First-principles data

With r²SCAN, we obtain for the (001) facet of CuAs₂ (space group P2₁/c) (terminated by CuAs over As, from the bulk band edges) an electron affinity χ of 4.28 eV.

With r²SCAN+rVV10, we obtain for the (100) facet of Ag₃TaTe₄ (space group P4̄3m) (terminated by a half layer of Ag over 2 Te) an energy separation of unfilled surface states below the conduction-band bottom of 0.15 eV and a scalar surface stress ½ Tr f (positive if tensile) of 0.1 N/m.